Calculated properties

Crystal & Symmetry & Method & Result \\
\hline
Zr4AuInN2 & P-6m2 & MACE-MPA-0 (machine-learned potential) & elastic stiffness coefficient c$_{44}$ 60.94 GPa; VRH Poisson's ratio 0.317; v$_{L}$ (polycrystal) 5.192 km/s; aggregate shear-wave velocity V$_{S}$ 2.687 km/s; Debye temperature derived from elastic moduli 347.3 K \\
PdRhIn$_{2}$ intermetallic & Fm$\bar{3}$m, No. 225 & BEEF-vdW & elastic stiffness coefficient c$_{44}$ 58.40 GPa; VRH Poisson's ratio 0.394 \\
MgSc$_{2}$Zn intermetallic & P4mm, No. 99 & MACE-MPA-0 (machine-learned potential) & elastic stiffness coefficient c$_{44}$ 47.87 GPa; VRH Poisson's ratio 0.253; v$_{L}$ (polycrystal) 5.065 km/s; aggregate shear-wave velocity V$_{S}$ 2.913 km/s; Debye temperature derived from elastic moduli 348.0 K \\
In2GaAl2Sb5 & R3m & PET-OMat-S (machine-learned potential) & elastic stiffness coefficient c$_{44}$ 20.35 GPa; VRH Poisson's ratio 0.272; calculated Vickers hardness (empirical relation) 3.401 GPa; v$_{L}$ (polycrystal) 3.835 km/s; aggregate shear-wave velocity V$_{S}$ 2.145 km/s; Debye temperature derived from elastic moduli 222.4 K \\
ZrTaRu$_{2}$ intermetallic & Fm$\bar{3}$m, No. 225 & HISS & elastic stiffness coefficient c$_{44}$ 102.9 GPa; VRH Poisson's ratio 0.308; v$_{L}$ (polycrystal) 5.708 km/s; aggregate shear-wave velocity V$_{S}$ 3.006 km/s; Debye temperature derived from elastic moduli 395.8 K \\
CdZn$_{4}$Se$_{3}$Te$_{2}$ & R3m, No. 160 & PET-MAD-S 1.6 (machine-learned potential) & elastic stiffness coefficient c$_{44}$ 20.01 GPa; VRH Poisson's ratio 0.298; v$_{L}$ (polycrystal) 3.864 km/s; aggregate shear-wave velocity V$_{S}$ 2.072 km/s; Debye temperature derived from elastic moduli 232.2 K \\
rhombohedral Zn2CsBO3Cl2 & R32 & SevenNet-0 (machine-learned potential) & elastic stiffness coefficient c$_{44}$ 5.94 GPa; VRH Poisson's ratio 0.331; v$_{L}$ (polycrystal) 3.816 km/s; aggregate shear-wave velocity V$_{S}$ 1.917 km/s; Debye temperature derived from elastic moduli 221.9 K \\
YPdSn intermetallic & P$\bar{6}$2m, No. 189 & SevenNet-l3i5 (machine-learned potential) & elastic stiffness coefficient c$_{44}$ 25.90 GPa; VRH Poisson's ratio 0.394; v$_{L}$ (polycrystal) 3.875 km/s; aggregate shear-wave velocity V$_{S}$ 1.618 km/s; Debye temperature derived from elastic moduli 194.1 K \\
TiRuPt intermetallic & P6$_{3}$/mmc, No. 194 & PET-OMAD-S (machine-learned potential) & elastic stiffness coefficient c$_{44}$ 64.14 GPa; VRH Poisson's ratio 0.371; v$_{L}$ (polycrystal) 4.909 km/s; aggregate shear-wave velocity V$_{S}$ 2.221 km/s; Debye temperature derived from elastic moduli 305.8 K \\
BaCaAlAu2 & I-4m2 & PET-OMAD-S (machine-learned potential) & elastic stiffness coefficient c$_{44}$ 13.93 GPa; VRH Poisson's ratio 0.434 \\
potassium tin tribromide & R3c, No. 161 & PET-OMat-S (machine-learned potential) & elastic stiffness coefficient c$_{44}$ 6.98 GPa; max. Γ phonon freq. (computed cell) 156.2 cm-1; VRH Poisson's ratio 0.147; v$_{L}$ (polycrystal) 1.905 km/s; aggregate shear-wave velocity V$_{S}$ 1.225 km/s; Debye temperature derived from elastic moduli 117.7 K \\
CsRbCd$_{2}$P$_{2}$ (cesium rubidium cadmium phosphide) & P4mm, No. 99 & PET-MAD-S 1.6 (machine-learned potential) & elastic stiffness coefficient c$_{44}$ 12.90 GPa; VRH Poisson's ratio 0.232; v$_{L}$ (polycrystal) 3.054 km/s; aggregate shear-wave velocity V$_{S}$ 1.805 km/s; Debye temperature derived from elastic moduli 194.2 K \\
KSrRhF$_{6}$ (potassium strontium rhodium fluoride) & P312, No. 149 & PET-MAD-S 1.6 (machine-learned potential) & elastic stiffness coefficient c$_{44}$ 29.61 GPa; VRH Poisson's ratio 0.357; v$_{L}$ (polycrystal) 4.466 km/s; aggregate shear-wave velocity V$_{S}$ 2.107 km/s; Debye temperature derived from elastic moduli 276.8 K \\
HfMo3 & P4/mmm & PET-OMAD-S (machine-learned potential) & elastic stiffness coefficient c$_{44}$ 47.51 GPa; VRH Poisson's ratio 0.366; v$_{L}$ (polycrystal) 4.864 km/s; aggregate shear-wave velocity V$_{S}$ 2.238 km/s; Debye temperature derived from elastic moduli 295.9 K \\
Sc$_{2}$AgSn intermetallic & Fm$\bar{3}$m, No. 225 & vdW-DF-cx & elastic stiffness coefficient c$_{44}$ 58.38 GPa; VRH Poisson's ratio 0.336 \\
SrTiPd$_{2}$Al intermetallic & I$\bar{4}$m2, No. 119 & MACE-MPA-0 (machine-learned potential) & elastic stiffness coefficient c$_{44}$ 28.79 GPa; VRH Poisson's ratio 0.332 \\